Simulation summary

With rev-vdW-DF2, we obtain for an ordered monolayer of the phosphonic acid C6H7O3P (R-PO(OH)2 → RPO3H* + ½ H2, R = phenyl) on unmodified nickel (111) (3.21 molecules per nm², 1 per cell) (remark: this kind of calculation missed its lab check; such tilts were far too large) a cant angle of the chains from the surface normal of 48 degrees.
With rev-vdW-DF2, we obtain for an ordered monolayer of the phosphonic acid C10H6F17O3P (R-PO(OH)2 → RPO3* + H2, R = 1H,1H,2H,2H-perfluorodecyl) on unmodified platinum (111) (3 molecules per nm², 1 per cell) (remark: this kind of calculation missed its lab check; such tilts were far too large) a cant angle of the chains from the surface normal of 46 degrees.